First-principles data

HSE06 ΔSCF on r2SCAN geometries run on 4H-silicon carbide, S-Be pair (S_C–Be_Si), 4H polytype, charge 0, on the C site with 4 Si at 1.89 Å and the Si site with 4 C at 1.89 to 1.90 Å, atom: Be with 3 C at 1.83 to 1.84 Å and 1 S at 2.12 Å, part of the defect (remark: such values missed their lab check, which had only other elements) finished: Be 1s binding energy minus that of beryllium substituting for silicon in charge state -2 = 1.18 eV
PBEsol ΔSCF on r2SCAN geometries run on wurtzite beryllium oxide (P63mc), B replacing Be, charge -1, atom: Be with 4 O at 1.64 to 1.94 Å, 1 B at 1.84 Å and 1 Be at 2.10 Å, 1.8 Å from the defect (remark: such values missed their lab check, which had only other elements) finished: Be 1s core-level binding energy shift from the defect-free crystal = -1.36 eV
HSE06 ΔSCF on r2SCAN geometries run on h-boron nitride, vacancy-Be pair (V_N–Be_B), at the measured lattice, charge +2, atom: Be with 3 N at 1.56 to 1.89 Å, part of the defect (remark: such values missed their lab check, which had only other elements) finished: Be 1s binding energy minus that of beryllium substituting for boron in charge state -1 = 5.22 eV
HSE06 ΔSCF on r2SCAN geometries run on CuAu-type GaInAs2, Te-Be pair (Te_As–Be_Ga), In and Ga in alternate (001) planes (the real alloy is mostly random), charge 0, atom: Be with 3 As at 2.27 to 2.29 Å and 1 Te at 2.56 Å, part of the defect (remark: such values missed their lab check, which had only other elements; one k-point can split like atoms by about 0.3 eV) finished: Be 1s binding energy minus that of beryllium substituting for gallium in charge state -1 = 0.44 eV